First-principles data

Task: estimate the r²SCAN result for Ag2Au4CaSn [R-3m, No. 166].
Answer: bare intraband plasma frequency ħω_p 5.35 eV, lowest unscreened intraband plasma energy over electric-field directions 5.23 eV, lowest plasmon energy 10.75 eV, plasmonic FOM (−Re ε/Im ε) at 633 nm 0.80, solar energy absorption of an opaque layer 27 % and luminous transmittance of a 10 nm thick film 20 %

Q: What does r2SCAN+rVV10 give for Ba3RhZn [Pmmn, No. 59]?
A: The bare intraband plasma frequency ħω_p is 2.08 eV, the lowest unscreened intraband plasma energy over electric-field directions is 1.71 eV, the lowest plasmon energy is 6.53 eV, the solar energy absorption of an opaque layer is 47 %, the luminous transmittance of a 10 nm thick film is 29 % and the bandwidth of hyperbolic dispersion is 0.00 eV.

Q: What does r²SCAN give for Y4ScRu5 [P4/mmm]?
A: The bare intraband plasma frequency ħω_p is 6.53 eV, the lowest unscreened intraband plasma energy over electric-field directions is 5.97 eV, the lowest plasmon energy is 10.87 eV, the solar energy absorption of an opaque layer is 40 %, the luminous transmittance of a 10 nm thick film is 38 % and the bandwidth of hyperbolic dispersion is 0.00 eV.

Task: estimate the r²SCAN result for Ge4TaV [C2/m, No. 12].
Answer: bare intraband plasma frequency ħω_p 5.04 eV, lowest unscreened intraband plasma energy over electric-field directions 4.04 eV, lowest plasmon energy 19.43 eV, solar energy absorption of an opaque layer 43 %, luminous transmittance of a 10 nm thick film 16 % and bandwidth of hyperbolic dispersion 0.00 eV

Q: What does r²SCAN give for Ir5Mo4V [P4/mmm, No. 123]?
A: The bare intraband plasma frequency ħω_p is 7.03 eV, the lowest unscreened intraband plasma energy over electric-field directions is 5.74 eV, the lowest plasmon energy is 13.18 eV, the solar energy absorption of an opaque layer is 33 %, the luminous transmittance of a 10 nm thick film is 10 % and the bandwidth of hyperbolic dispersion is 0.00 eV.

Q: What does r²SCAN give for PdRh3Zn4 [P4/mmm, No. 123]?
A: The bare intraband plasma frequency ħω_p is 5.97 eV, the lowest unscreened intraband plasma energy over electric-field directions is 5.19 eV, the lowest plasmon energy is 19.08 eV, the plasmonic FOM (−Re ε/Im ε) at 633 nm is 0.15, the solar energy absorption of an opaque layer is 37 % and the luminous transmittance of a 10 nm thick film is 28 %.

Q: What does r²SCAN give for Pd8SiZr2 [Immm, No. 71]?
A: The bare intraband plasma frequency ħω_p is 2.91 eV, the lowest unscreened intraband plasma energy over electric-field directions is 1.99 eV, the solar energy absorption of an opaque layer is 47 %, the luminous transmittance of a 10 nm thick film is 18 %, the bandwidth of hyperbolic dispersion is 0.00 eV and the average interband ε₂ between 800 and 2500 nm is 26.

Task: estimate the r²SCAN result for Mo2N (dimolybdenum nitride) [Pbcn, No. 60].
Answer: bare intraband plasma frequency ħω_p 3.53 eV, lowest unscreened intraband plasma energy over electric-field directions 2.98 eV, plasmonic FOM (−Re ε/Im ε) at 633 nm 0.04, solar energy absorption of an opaque layer 37 %, luminous transmittance of a 10 nm thick film 18 % and average interband ε₂ between 800 and 2500 nm 58

Q: What does r²SCAN give for AlCuOSe [P4/nmm, No. 129]?
A: The bare intraband plasma frequency ħω_p is 1.97 eV, the lowest unscreened intraband plasma energy over electric-field directions is 0.99 eV, the lowest plasmon energy is 12.46 eV, the solar energy absorption of an opaque layer is 65 %, the luminous transmittance of a 10 nm thick film is 39 % and the bandwidth of hyperbolic dispersion is 0.11 eV.

Task: estimate the r²SCAN result for Ba4Au9Al13 [P-6m2].
Answer: bare intraband plasma frequency ħω_p 3.73 eV, lowest unscreened intraband plasma energy over electric-field directions 2.55 eV, lowest plasmon energy 12.21 eV, plasmonic FOM (−Re ε/Im ε) at 633 nm 0.57, solar energy absorption of an opaque layer 36 % and luminous transmittance of a 10 nm thick film 32 %

Q: What does r2SCAN+rVV10 give for BiGeLa4S2 [P2/m, No. 10]?
A: The bare intraband plasma frequency ħω_p is 3.04 eV, the lowest unscreened intraband plasma energy over electric-field directions is 2.91 eV, the lowest plasmon energy is 11.45 eV, the solar energy absorption of an opaque layer is 65 %, the luminous transmittance of a 10 nm thick film is 48 % and the bandwidth of hyperbolic dispersion is 0.00 eV.

Q: What does r²SCAN give for AgSn3Sr2Zn4 [P-4m2, No. 115]?
A: The bare intraband plasma frequency ħω_p is 4.29 eV, the lowest unscreened intraband plasma energy over electric-field directions is 2.87 eV, the lowest plasmon energy is 11.81 eV, the solar energy absorption of an opaque layer is 45 %, the luminous transmittance of a 10 nm thick film is 19 % and the bandwidth of hyperbolic dispersion is 0.00 eV.

Q: What does r²SCAN give for Fe3Ta [Fm-3m, No. 225]?
A: The bare intraband plasma frequency ħω_p is 5.39 eV, the lowest plasmon energy is 11.41 eV, the solar energy absorption of an opaque layer is 42 %, the luminous transmittance of a 10 nm thick film is 19 % and the average interband ε₂ between 800 and 2500 nm is 27.

Q: What does r²SCAN give for Ag4AuGa [Amm2]?
A: The bare intraband plasma frequency ħω_p is 6.65 eV, the lowest unscreened intraband plasma energy over electric-field directions is 5.77 eV, the plasmonic FOM (−Re ε/Im ε) at 633 nm is 2.0, the solar energy absorption of an opaque layer is 18 %, the luminous transmittance of a 10 nm thick film is 32 % and the bandwidth of hyperbolic dispersion is 0.00 eV.

Q: What does r²SCAN give for Ir2Ta5Ti [P-4m2, No. 115]?
A: The bare intraband plasma frequency ħω_p is 3.88 eV, the lowest unscreened intraband plasma energy over electric-field directions is 3.78 eV, the lowest plasmon energy is 23.29 eV, the solar energy absorption of an opaque layer is 37 %, the luminous transmittance of a 10 nm thick film is 11 % and the bandwidth of hyperbolic dispersion is 0.00 eV.

Task: estimate the r²SCAN result for Ge3Pt4SnSr2 [P-4m2, No. 115].
Answer: bare intraband plasma frequency ħω_p 4.74 eV, lowest unscreened intraband plasma energy over electric-field directions 2.82 eV, lowest plasmon energy 13.78 eV, plasmonic FOM (−Re ε/Im ε) at 633 nm 0.67, solar energy absorption of an opaque layer 36 % and luminous transmittance of a 10 nm thick film 37 %

Q: What does r²SCAN give for Pt2ZnAl [I4/mmm]?
A: The bare intraband plasma frequency ħω_p is 7.48 eV, the lowest unscreened intraband plasma energy over electric-field directions is 6.10 eV, the lowest plasmon energy is 18.54 eV, the plasmonic FOM (−Re ε/Im ε) at 633 nm is 0.55, the solar energy absorption of an opaque layer is 36 % and the luminous transmittance of a 10 nm thick film is 43 %.

Q: What does r²SCAN give for AlCu6Sn [P-6m2, No. 187]?
A: The bare intraband plasma frequency ħω_p is 7.86 eV, the lowest unscreened intraband plasma energy over electric-field directions is 7.68 eV, the lowest plasmon energy is 14.65 eV, the plasmonic FOM (−Re ε/Im ε) at 633 nm is 1.3, the solar energy absorption of an opaque layer is 25 % and the luminous transmittance of a 10 nm thick film is 40 %.

Task: estimate the r²SCAN result for Au5Ge2Sb2 [C2/m, No. 12].
Answer: bare intraband plasma frequency ħω_p 4.84 eV, lowest unscreened intraband plasma energy over electric-field directions 3.61 eV, lowest plasmon energy 12.05 eV, plasmonic FOM (−Re ε/Im ε) at 633 nm 0.60, solar energy absorption of an opaque layer 32 % and luminous transmittance of a 10 nm thick film 23 %

Q: What does r²SCAN give for Bi3Ir2Mg8 [Cmmm, No. 65]?
A: The bare intraband plasma frequency ħω_p is 3.33 eV, the lowest unscreened intraband plasma energy over electric-field directions is 2.20 eV, the lowest plasmon energy is 13.27 eV, the plasmonic FOM (−Re ε/Im ε) at 633 nm is 0.24, the solar energy absorption of an opaque layer is 42 % and the luminous transmittance of a 10 nm thick film is 29 %.

Q: What does r²SCAN give for As4CoPd [P2/m, No. 10]?
A: The bare intraband plasma frequency ħω_p is 3.30 eV, the lowest unscreened intraband plasma energy over electric-field directions is 2.35 eV, the lowest plasmon energy is 20.51 eV, the solar energy absorption of an opaque layer is 47 %, the luminous transmittance of a 10 nm thick film is 14 % and the bandwidth of hyperbolic dispersion is 0.00 eV.

Q: What does r²SCAN give for TiU2 [P6/mmm, No. 191]?
A: The bare intraband plasma frequency ħω_p is 3.91 eV, the lowest unscreened intraband plasma energy over electric-field directions is 3.53 eV, the lowest plasmon energy is 12.38 eV, the plasmonic FOM (−Re ε/Im ε) at 633 nm is 0.09, the solar energy absorption of an opaque layer is 30 % and the luminous transmittance of a 10 nm thick film is 8 %.

Task: estimate the r²SCAN result for CaLa3Zn3 [Cmmm, No. 65].
Answer: bare intraband plasma frequency ħω_p 2.16 eV, lowest unscreened intraband plasma energy over electric-field directions 1.78 eV, lowest plasmon energy 11.39 eV, plasmonic FOM (−Re ε/Im ε) at 633 nm 0.49, solar energy absorption of an opaque layer 36 % and luminous transmittance of a 10 nm thick film 26 %

Q: What does r2SCAN+rVV10 give for GaSr4Zn [P4/mmm, No. 123]?
A: The bare intraband plasma frequency ħω_p is 3.04 eV, the lowest unscreened intraband plasma energy over electric-field directions is 2.07 eV, the lowest plasmon energy is 9.38 eV, the plasmonic FOM (−Re ε/Im ε) at 633 nm is 1.0, the solar energy absorption of an opaque layer is 36 % and the luminous transmittance of a 10 nm thick film is 51 %.